r2SCAN meta-GGA gives Hf6 N15 Sc8 Zn1 (#12) a compression modulus of 235 GPa.